surface reaction RhCl(CO)2* + Al* ⟶ Rh(CO)2* + AlCl* on the Rh(111) slab by RPBE//rev-vdW-DF2 (remark: the saddle is only one stage's, and another may be higher; DFT didn't follow the whole path) => E_act vs. separately adsorbed reactants 0.16 eV
step HBr* + O* → OH* + Br* on the (110) facet of Mo by RPBE//rev-vdW-DF2 => E_act vs. separately adsorbed reactants 0.07 eV
reaction of adsorbed N,N'-dimethylacetamidinate with adsorbed H2O2 to give adsorbed N,N'-dimethylacetamidine and adsorbed OOH on Ni(111), HMe-amd: N,N'-dimethylacetamidine, Me-amd: N,N'-dimethylacetamidinate by rev-vdW-DF2 (remark: this method missed its lab check; a reactant or product has no intact minimum) => E_act vs. separately adsorbed reactants 0.07 eV
elementary step cyclo[CCH2CH2CHCHCH2CH2CH]* + O* -> cyclo[CCH2CH2CCHCH2CH2CH]* + OH* on the Ir(211) surface by RPBE//rev-vdW-DF2 => E_act vs. separately adsorbed reactants 1.81 eV
surface reaction Mo(NH2)Cl3(ads) + H(ads) → Mo(NH2)Cl2(ads) + HCl(ads) on Mo/N-terminated β-Mo2N(001) by RPBE//rev-vdW-DF2 (remark: the program warned about an electronic state; only an estimate, as no saddle converged) => E_act vs. separately adsorbed reactants 2.64 eV
surface reaction (CH3)3CNH2* + O* ⟶ CH3C(CH2)(CH3)NH2* + OH* on the Ru(0001) slab by r²SCAN+rVV10//rev-vdW-DF2 (remark: the same calculation in rev-vdW-DF2 missed its lab check) => E_act vs. separately adsorbed reactants 1.55 eV
the reaction AlF* + H* → Al* + HF* on Al-terminated γ-TiAl(110) by r²SCAN+rVV10//rev-vdW-DF2 (remark: the same calculation in rev-vdW-DF2 missed its lab check; the saddle has no imaginary mode on a rigid slab; the slab's lower magnetic state isn't used) => E_act vs. separately adsorbed reactants 2.91 eV
reaction Ni(dmap)2* + H* → Ni(dmap)* + Hdmap* on Ni/Si-terminated NiSi(111), Hdmap: 1-dimethylamino-2-propanol, dmap: 1-dimethylamino-2-propoxide by rev-vdW-DF2 (remark: this method missed its lab check; the saddle is only one stage's, and another may be higher; DFT didn't follow the whole path) => E_act vs. separately adsorbed reactants 1.04 eV
reaction Zr(N(CH3)2)4* + H* → Zr(N(CH3)2)3* + HN(CH3)2* on Si-terminated ZrSi2(021) (axes c < a < b) by rev-vdW-DF2 (remark: this method missed its lab check; the saddle is only one stage's, and another may be higher; a much lower path may exist; DFT didn't follow the whole path) => E_act vs. separately adsorbed reactants 1.44 eV
Si* + CoCl2* → SiCl* + CoCl* on Si-terminated CoSi2(111) by rev-vdW-DF2 (remark: this method missed its lab check) => E_act vs. separately adsorbed reactants 0.51 eV
reaction CuI* + Al* → AlI* + Cu* on Al-terminated θ-CuAl2(001) by optB88-vdW//rev-vdW-DF2 (remark: the same calculation in rev-vdW-DF2 missed its lab check; the saddle is only one stage's, and another may be higher; a lower minimum lies just before the saddle; DFT didn't follow the whole path; the top lies below the separated reactants or products) => E_act vs. separately adsorbed reactants 0.28 eV
the reaction Cu(hfac)* + H* → Cu* + Hhfac* on Cu(111), Hhfac: hexafluoroacetylacetone (enol), hfac: hexafluoroacetylacetonate by r²SCAN+rVV10//rev-vdW-DF2 (remark: the same calculation in rev-vdW-DF2 missed its lab check; the saddle has no imaginary mode on a rigid slab; the saddle is only one stage's, and another may be higher; DFT didn't follow the whole path) => E_act vs. separately adsorbed reactants 1.10 eV
the reaction AlH(CH3)2I* + ScI2* → AlH(CH3)I* + Sc(CH3)I2* on Al/Sc-terminated Al3Sc(111) by rev-vdW-DF2 (remark: this method missed its lab check; close to its periodic image, so may depend on the cell's size; only an estimate, as no saddle converged) => E_act vs. separately adsorbed reactants 0.18 eV
W(OH)F4* + H* -> WF4* + H2O* step on the Si-terminated tetragonal WSi2(112) slab by RPBE//rev-vdW-DF2 (remark: only an estimate, as no saddle converged) => E_act vs. separately adsorbed reactants 1.92 eV
reaction Hf(N(CH3)2)N* + H* → HfN* + HN(CH3)2* on Hf/N-terminated HfN(100) by RPBE//rev-vdW-DF2 (remark: the program warned about an electronic state; the saddle is only one stage's, and another may be higher; DFT didn't follow the whole path) => E_act vs. separately adsorbed reactants 1.62 eV
reaction Ir(acac)3* + H* → Ir(acac)2* + Hacac* on Al/Ir-terminated IrAl(110), Hacac: acetylacetone (enol), acac: acetylacetonate by RPBE//rev-vdW-DF2 (remark: the path may rise further; only an estimate, as no saddle converged) => E_act vs. separately adsorbed reactants 1.53 eV